compound, symmetry, system, method, remark, result
wurtzite AlN, P63mc, "Zn on Al's site, charge -1, no free-carrier scattering, averaged over directions", HSE06 (partly with r2SCAN force constants) + T-matrix and Boltzmann transport, the same calculation in r2SCAN missed its lab check on dopants that give free carriers; the defect's scattering is probably a little low, "κ_lat(300 K) at a defect concentration of 1×10¹⁷ cm⁻³ 339 W/(m·K); lattice thermal conductivity (LTC) with 1 × 10^18 defects/cm^3 at T = 300 K 332 W/(m·K); κph (T = 300 K, n_def = 1 × 10¹⁹ cm⁻³) 285 W/(m·K); κph (T = 300 K, N_def = 1 × 10²⁰ cm⁻³) 166 W/(m·K); κL at 300 K with 1 × 10²¹ defects/cm³ 62.8 W/(m·K)"
the transition state of the gas-phase reaction Al(CH3CH(CH3)O)(CH3)2 + Si(OH)(OSiH3)3 → Al(OSi(OSiH3)3)(CH3CH(CH3)O)(CH3) + CH4, -, singlet path; second reactant: a molecular model of a lone silanol; surface modeled: silica, ωB97X-D3(BJ), -, H···C separation in the nascent bond 1.52 angstrom; Mayer bond order of the forming H-C bond 0.37
AlCl3 on β-Si3N4(0001) with surface coverages of 6.0 OH/nm² and 6.0 NH/nm², -, "coverage 0.67 per nm², intact", HSE06-D3//r2SCAN+rVV10, "not checked against measurements; counts from the monomer, though the vapour can be largely dimers; the surface is metastable, as it has a lower form; a bond of the surface opens", "adsorption energy, negative when adsorption is favourable -2.30 eV"
gas-phase reaction Li(iPr-fmd) → Li + iPr-fmd, -, "iPr-fmd: N,N'-diisopropylformamidinato", PBE0-D3(BJ), -, "interatomic distance from lithium to the nitrogen atom of the leaving ligand in the reactant 1.886 angstrom; sum of Wiberg-Mayer bond orders to the leaving ligand 0.33; Q_Bader(L), L = leaving ligand, reactant geometry -0.91 e; De to unrelaxed fragments 375 kJ mol⁻¹"